HSE06 at r2SCAN's lattice predicts that the C_{O}–C_{O} pair in HfO2 (space group Pca2_1, #29) (charge -1, at a 4-fold site of O, C1 symmetry) has a bond length r(C–C) in the defect center of 1.478 Å.